DFT results

[r2SCAN+U+rVV10] MnGe2I6 [P-31m, No. 162]: calculated Eg^dir = 2.62 eV
[RPBE] Fe8Al2Si [C2/m, No. 12], (51-1) face: adsorption energy of intact H2O (RPBE) = -0.22 eV
[HSE06] PdAsS [P2_13, No. 198]: calculated band-gap energy = 0.0 eV
[r2SCAN] GdBiSe3 [R3m, No. 160]: heat of formation = -1.2 eV atom⁻¹
[RPBE] Pt6Cu5In [C2/m, No. 12], slab: large (remark: +3.98 eV and +3.38 eV on other faces): E_ads of OOH (RPBE) = 3.95 eV
[r2SCAN] TiPt [P-6m2, No. 187], spin-restricted: ρ = 12.89 g/cm3, cohesion energy = 5.75 eV atom⁻¹, electronic density of states at the Fermi level N(EF) = 1.795 per eV per atom
[r2SCAN] LaNi6Si4 [P-6m2], (20-21) surface, no spin: surface formation energy = 1.5 J/m2
[r2SCAN] Tl2WO4 [C2, No. 5]: calculated band-gap energy = 3.7 eV
[the study of adsorption in BEEF-vdW (on RPBE's structures)] Pt3CuZn4 [I4/mmm], (114) surface, slab: large: standard deviation of the hydrogen adsorption energy over the BEEF-vdW ensemble = 0.11 eV, standard deviation of the sulfur adsorption energy over the BEEF-vdW ensemble = 0.20 eV, BEEF-vdW error estimate for the adsorption energy of hydrogen relative to that of sulfur = 0.20 eV
[r2SCAN+U] huanzalaite (MgWO4): modulus of rigidity (G) = 70 GPa, Young's modulus = 182 GPa
[the study of adsorption in HSE06+D4 (starting from r2SCAN's structures)] Ag2MgSiS4 [I-42m, No. 121], (110) face, slab: large: adsorption energy of hydrogen from HSE06 with the D4 dispersion correction = 1.04 eV
[HSE06 with spin-orbit coupling where it matters, at 300 K] CdAl4Sb4S [R3m, No. 160]: density of states effective mass of holes calculated with the HSE06 hybrid functional = 0.42 m0